Computed values

- TaNbCN in P63mc, #186, neutral Nb(Ta) center, supercell of 32 atoms: optB88-vdW electronic density of states near the Fermi level (within about 0.4 eV) 0.319 states/eV per atom
- Mg2RhCoSb2 in C2/c, Bi substituting for Sb, 1 in 8: r2SCAN electronic density of states near the Fermi level (within about 0.4 eV) 0.455 states/eV per atom, spin polarization near the Fermi level 1.65 %, net μ_spin per cell 5.004 Bohr magnetons, largest atomic spin magnetic moment 1.298 Bohr magnetons
- NiTe in R3m, Se substituting for Te, 1 in 15: mBEEF electronic density of states near the Fermi level (within about 0.4 eV) 0.521 states/eV per atom
- Mn3Cr3Fe5Si5 in R3m, #160: TM (remark: doubtful: the average over energy may be far from the value at the Fermi level itself, and can even change the other way) electronic density of states near the Fermi level (within about 0.4 eV) 0.599 states/eV per atom
- FeAl6 in Cmcm, Na substituting for Al (site 2 of 3), 1 in 24: AM05 electronic density of states near the Fermi level (within about 0.4 eV) 0.315 states/eV per atom
- CaPd4Bi2 in P42/mnm, #136, Sr(Ca) center, 1-in-4 replacement: PBEsol electronic density of states near the Fermi level (within about 0.4 eV) 0.532 states/eV per atom
- Sc3BiSbTe in C2, #5: r2SCAN electronic density of states near the Fermi level (within about 0.4 eV) 0.466 states/eV per atom, mixing energy relative to Sc3Sb2Te and Sc3Bi2Te in the C2/c structure 0.101 meV/atom
- Pt5Al in P4/mmm, neutral Pt vacancy (site 2 of 3), 54-atom cell: r²SCAN+SOC electronic density of states near the Fermi level (within about 0.4 eV) 0.878 states/eV per atom